Computed values

CuNOF$_4$ (Cc, no. 9) by r2SCAN+U → shear modulus 20 GPa, Young's modulus 52 GPa
Mg4V3O7 (R-3) by r2SCAN+U → formation energy -2.65 eV/atom
Fe$_6$Hf$_7$Ge$_6$H$_8$ (I4/mmm, no. 139) by r2SCAN → volume 12.0 Å³/atom
InCuBa$_2$S$_4$ (P2$_1$/c, no. 14) by r2SCAN → formation energy -1.54 eV/atom